Simulation summary

At the TM level, substitutional Sn on the Ti site in rubidium titanium fluoride (Rb2TiF5) (#123) (1 in 4) shows a density of states within about 0.4 eV of the Fermi energy of 0.215 states/eV per atom, a spin polarization near EF of 99.27 %, a total spin moment ms of the cell of 2 μ_B and a highest spin moment of any atom of 0.685 μ_B.
At the HSE06 level, intermetallic V11Co(001) surface (#71) (12.3 Å film) shows a calculated energy band gap of 0.00 eV.
At the r2SCAN level, intermetallic CaAg3In(100) surface (#107) (8.2 Å film) shows an average nearest-neighbor distance of 2.826 angstrom, a film thickness (nucleus to nucleus) of 6.860 angstrom and a shortest interatomic distance of 2.739 angstrom.
According to HSE06, the (001) surface of CaNiSi2 (Cmcm) (5.8 Å film) has a workfunction of 4.04 eV.
At the r2SCANh level, titanite-type CaGe2O5 (C2/c) shows a calculated max. energy gap near EF of 4.276 eV and a calculated highest occupied to lowest unoccupied eigenvalue gap of 4.276 eV.
At the AM05 level, intermetallic Mg5RhIn2 (#38) shows an enthalpy of formation of -0.17 eV/atom.
According to r2SCAN, intermetallic YAuAl (#62) has a crystallographic density Dx of 8.362 g/cm³, an average nearest-neighbor distance of 2.752 angstrom, an a-axis lattice constant of 7.183 angstrom, a b-axis lattice constant of 4.466 angstrom, a unit-cell parameter c of 7.747 angstrom and a mean Y–neighbor distance (16 nearest neighbors) of 3.332 angstrom.
According to MACE-MPA-0+D3(BJ) (machine-learned potential), substitutional Bi on the Te site (site 3 of 6) in magnesium mercury telluride (MgHg2Te3) (#156) (1 in 18) has a substitution energy E_sub of 1.31 eV.
At the HSE06 level, Ni3Cu (P4/mmm) shows a calculated energy band gap of 0.00 eV.
At the HSE06 level, a neutral Al vacancy (next to 4 As) in Al6PAs5 (C222) (48-atom cell) shows an average outward breathing displacement of the defect's nearest neighbours of -0.056 angstrom and a largest displacement magnitude among host-lattice atoms of 0.104 angstrom.
According to HSE06, S substituting for O (site 3 of 3) in Ba4AgAuO6 (Cmcm) (1 in 12) has a calculated max. energy gap near EF of 3.200 eV and a calculated highest occupied to lowest unoccupied eigenvalue gap of 3.200 eV.
At the r2SCAN level, Ca4RhPd3 (P4/mmm) shows an a-axis lattice constant of 4.903 angstrom and a unit-cell parameter c of 6.967 angstrom.
According to PBEsol, yttrium indium selenide (YInSe3) (#161) has an electron effective mass m* of 0.24 m_0.
According to PBEsol, intermetallic Zr2Ta2Rh (#139) has a lowest zone-centre optic mode frequency (negative when imaginary) of 84.05 1/cm.
At the LDA level, a (001)-oriented film of intermetallic LaZn2In (about 8 Å thick (on the ordered crystal's own axes), with Sn for the outermost In) shows a density of states within about 0.2 eV of the Fermi energy of 0.350 states/eV per atom.
As measured, undoped HfO2 (phase not stated) has a band gap of 5.9 eV. According to GW (G₀W₀@r2SCAN), substitutional Si on the O site (3-fold site) in o-hafnium dioxide (#29) (1 in 16) has a calculated max. energy gap near EF of 3.036 eV and a calculated highest occupied to lowest unoccupied eigenvalue gap of 3.036 eV.
At the r2SCAN+SOC level, the (11-20) face of yttrium gold silicide (YAuSi) (#187) (6.4 Å film) shows a density of states within about 0.2 eV of the Fermi energy of 0.562 states/eV per atom.
According to TPSS, the (100) surface of In2AlPAs2 (I-4m2) (4.2 Å film) has an electron affinity χ of 3.48 eV.
According to PBEsol, As substituting for Sn (site 2 of 8) in Sn8Ge3Si5 (Pm) (1 in 16) has a density of states within about 0.4 eV of the Fermi energy of 0.186 states/eV per atom.
At the PBEsol level, the (11-20) face of cobalt molybdenum silicide (Co2MoSi3) (#160) (9.5 Å film) shows a surface energy of 2.41 J/m².
At the r2SCAN level, a (0001)-oriented film of intermetallic CaAu3Zn3 (about 10 Å thick (on the ordered crystal's own axes), with La for the outermost Ca) shows a workfunction of 3.23 eV.
At the HSE06 level, the (001) face of niobium aluminum carbide (Nb3Al2C) (#213) (3.5 Å film) (remark: doubtful) shows a workfunction of 3.99 eV.
At the r2SCAN level, In3Ga2As3PSb (#8) shows a mean P–neighbor distance (4 nearest neighbors) of 2.492 angstrom and a mean As–neighbor distance (4 nearest neighbors) of 2.584 angstrom.
According to PET-OMAD-S (machine-learned potential), intermetallic Ag4Cu2Al7In (#8) (middle pair) has an energy of the pair relative to the two isolated defects of 0.073 eV.
At the LDA level, calcium silver fluoride (Ca3Ag2F8) (#10) (remark: doubtful: it includes the strain energy of another functional's geometry) shows an enthalpy of formation of -3.04 eV/atom.
According to AM05, substitutional Mn on the Co site in intermetallic TaCoCuAl (#216) (1 in 8) (remark: doubtful: the moment doesn't fit the electron count, so bands are partly filled on this k-mesh) has a total spin moment ms of the cell of 1.269 μ_B and a highest spin moment of any atom of 0.446 μ_B.
According to r2SCAN, V5Ga2Si (I4/mcm) has an a-axis lattice constant of 6.308 angstrom and a unit-cell parameter c of 10.91 angstrom.
According to rMS-RPBEl, Pd2AgAuSb8 (I4/mmm) has an enthalpy of formation of -0.15 eV/atom.
At the DSH level, substitutional Zn on the Cd site in Cu2CdGeS2Te2 (#5) (1 in 4) shows a calculated max. energy gap near EF of 1.281 eV and a calculated highest occupied to lowest unoccupied eigenvalue gap of 1.281 eV.
According to r2SCAN, a neutral Y-site vacancy (site 1 of 2) in intermetallic Y3AgGa12 (#123) (32-atom cell) has a density of states within about 0.4 eV of the Fermi energy of 0.358 states/eV per atom.
At the HSE06 level, substitutional Sn on the In site in scandium indium aluminum nitride (Sc4InAlN6) (#25) (1 in 4) shows a calculated max. energy gap near EF of 1.601 eV and a calculated highest occupied to lowest unoccupied eigenvalue gap of 0.000 eV.
At the HSE06 level, a neutral Cl-site vacancy (site 1 of 2) in Rb2PdCl3I (#38) (28-atom cell) shows a calculated highest occupied to lowest unoccupied eigenvalue gap of 1.489 eV, a total spin moment ms of the cell of 1 μ_B and a highest spin moment of any atom of 0.632 μ_B.